DFT results

Crystal & Space group & Method & Volume [Å³ per atom] \\
\hline
Sn₂Pb₂SeTe₃ & R3m & MACE-MPA-0 (machine-learned potential) & 32.9 \\
ZrAlCN & R3m & r2SCAN+rVV10 & 10.9 \\